DFT results

DFT-r2SCAN run on InAl3N2P2 (Cmm2), lattice parameters set to InAl3N2As2 values (remark: doubtful: it relaxed to a cell whose proportions differ from the given one's by over 8%) finished: R at 589 nm = 23.01 %, RI at 589 nm = 2.816, k at 589 nm = 0.264, RI at 193 nm = 2.267, k at 193 nm = 2.208
DFT-r2SCAN run on BaIrPb (P4/nmm) finished: R at 589 nm = 52.27 %, RI at 589 nm = 2.609, k at 589 nm = 2.973, RI at 193 nm = 1.277, k at 193 nm = 2.051
DFT-HSE06 run on Ba3ZnO4 (Amm2) finished: R at 589 nm = 9.180 %, RI at 589 nm = 1.869, k at 589 nm = 0.000, RI at 193 nm = 2.263, k at 193 nm = 0.710
rev-vdW-DF2 run on HfNbPtS6 (P3m1), -1% uniaxial strain along [11-20] finished: R at 589 nm = 43.22 %, RI at 589 nm = 3.897, k at 589 nm = 1.863, RI at 193 nm = 2.065, k at 193 nm = 1.693
DFT-r2SCAN run on HfGaB4 (Immm), lattice parameters set to AlGaB4 values finished: R at 589 nm = 52.00 %, RI at 589 nm = 2.988, k at 589 nm = 2.999, RI at 193 nm = 1.949, k at 193 nm = 2.357
DFT-r2SCAN run on NiPt3Si8 (Pm-3m), -1.2% (110) biaxial strain finished: R at 589 nm = 38.26 %, k at 193 nm = 2.064
DFT-PBEsol run on SrAg2F8 (I422) (remark: doubtful: two programs disagree under PBEsol) finished: R at 589 nm = 10.06 %
AM05 run on AuSbSn (R-3m) finished: R at 589 nm = 74.00 %, RI at 589 nm = 2.024, k at 589 nm = 4.690, RI at 193 nm = 0.756, k at 193 nm = 2.006
TM run on Sr2FeZnO6 (Fm-3m), P = 9 GPa finished: R at 589 nm = 38.34 %, RI at 589 nm = 3.546, k at 589 nm = 1.529, RI at 193 nm = 1.472, k at 193 nm = 0.271
MVS run on CaBi2NbO6 (R3) finished: R at 589 nm = 14.67 %, RI at 589 nm = 2.057, k at 589 nm = 0.545, RI at 193 nm = 2.339, k at 193 nm = 1.607
DFT-PBEsol run on Ca2IrO4 (Cmce), P = 8 GPa (remark: doubtful: two programs disagree under PBEsol) finished: R at 589 nm = 16.96 %, RI at 589 nm = 2.400
rev-vdW-DF2 run on TiTa2S2Se4 (P3m1) finished: R at 589 nm = 28.46 %, RI at 589 nm = 3.138, k at 589 nm = 0.650, RI at 193 nm = 1.653, k at 193 nm = 2.033
DFT-r2SCAN run on VPt (Pm-3m), lattice parameters set to TiPt values (remark: doubtful: two programs disagree under PBEsol) finished: R at 589 nm = 64.29 %, RI at 589 nm = 1.534, RI at 193 nm = 1.434, k at 193 nm = 2.224
HSE06+BSE run on SrTa2O6 (P4/mmm), +2% (001) biaxial strain finished: R at 589 nm = 16.05 %, RI at 589 nm = 2.337
MS-PBEl run on MgZr3C (Pm-3m) finished: R at 589 nm = 48.36 %, RI at 589 nm = 3.751, k at 589 nm = 2.546, RI at 193 nm = 1.635, k at 193 nm = 2.159
HSE06+BSE run on ZnLuAlSe4 (I-4), P = 2 GPa finished: R at 589 nm = 26.63 %, RI at 589 nm = 3.133
DFT-r2SCAN run on Pt2Cu3Au3 (P2/m), P2/m order with 53% unlike pairs finished: R at 589 nm = 66.71 %, RI at 589 nm = 1.768, k at 589 nm = 3.685, k at 193 nm = 1.537
BEEF-vdW run on Cr4Mo3 (C2/m), +2.25% (001) biaxial strain finished: R at 589 nm = 65.42 %, RI at 589 nm = 3.890, k at 589 nm = 4.592, RI at 193 nm = 0.691, k at 193 nm = 2.685
DFT-r2SCAN run on Ru6Al4SiGe (C2/m), -1% axial strain in the [100] direction finished: R at 589 nm = 24.75 %, RI at 589 nm = 2.249, k at 589 nm = 1.183, RI at 193 nm = 2.542, k at 193 nm = 1.147
DFT-PBEsol run on Ga2Al4Sb5P (P3m1) finished: R at 589 nm = 41.75 %, RI at 589 nm = 4.581, k at 589 nm = 0.554, RI at 193 nm = 0.826, k at 193 nm = 2.280
BEEF-vdW run on WCu3 (Pmmn), on the lattice of TiCu3 finished: R at 589 nm = 57.74 %, RI at 589 nm = 3.438, k at 589 nm = 3.584, RI at 193 nm = 1.503, k at 193 nm = 2.092
DFT-r2SCAN run on antiperovskite Sc3InN, +1% axial strain in the [001] direction finished: R at 589 nm = 45.01 %, RI at 589 nm = 3.402, k at 589 nm = 2.317, RI at 193 nm = 1.160, k at 193 nm = 2.051
revTPSS run on PtCo3Al4 (P4/mmm), +1.5% axial strain in the [110] direction finished: R at 589 nm = 45.88 %, RI at 589 nm = 2.675, k at 589 nm = 2.503, RI at 193 nm = 2.153, k at 193 nm = 2.337
SCAN+rVV10 run on HfTi3Bi2P2 (P3m1) finished: R at 589 nm = 47.69 %, RI at 589 nm = 3.385, k at 589 nm = 2.580, RI at 193 nm = 1.640, k at 193 nm = 2.260
DFT-r2SCAN run on Zr2Ta2NbNi (C2/m) finished: R at 589 nm = 62.59 %, RI at 589 nm = 2.918, k at 589 nm = 3.981, RI at 193 nm = 1.422, k at 193 nm = 2.470
DFT-PBEsol run on CaPdSn6 (P4/mmm) finished: R at 589 nm = 68.88 %, RI at 589 nm = 2.860, k at 589 nm = 4.676, RI at 193 nm = 0.500, k at 193 nm = 1.984
DFT-PBEsol run on ordered Au2Te0.5Se2.5 (I4/m), lattice parameters set to Ag4TeSe5 values finished: R at 589 nm = 78.83 %, RI at 589 nm = 1.770, k at 589 nm = 5.076, RI at 193 nm = 0.849, k at 193 nm = 1.615
OFR2 run on Pb2FeTaO6 (P4/mmm), -1.2% (110) biaxial strain (remark: not the ground state) finished: R at 589 nm = 24.11 %, RI at 589 nm = 2.914, k at 589 nm = 0.196, RI at 193 nm = 1.979, k at 193 nm = 1.893
DFT-PBEsol run on Fe4AlSi3 (P4/mmm), biaxially strained by -2.4% in the (100) plane, cell otherwise fixed finished: R at 589 nm = 52.99 %, RI at 589 nm = 3.515, k at 589 nm = 3.086, RI at 193 nm = 3.100, k at 193 nm = 1.767
DFT-r2SCAN run on C54 TiGe2 finished: R at 589 nm = 51.48 %, RI at 589 nm = 3.914, k at 589 nm = 2.849, RI at 193 nm = 1.409, k at 193 nm = 3.281
DFT-PBEsol run on LaY2RhPd2Al3 (Amm2), lattice parameters set to LaY2RhPd2Sn3 values finished: R at 589 nm = 51.94 %, RI at 589 nm = 2.470, k at 589 nm = 2.918, RI at 193 nm = 1.160, k at 193 nm = 1.710
r²SCAN-L run on La2PdAs2 (P63/mmc) finished: R at 589 nm = 37.83 %, RI at 589 nm = 3.357, k at 589 nm = 1.617, RI at 193 nm = 1.633, k at 193 nm = 2.145